First-principles data

strained cells' levels (r²SCAN, without spin-orbit coupling) predicts that Lu6UO12 [R-3] has a deformation potential constant E_1 for electrons of 0.6 eV.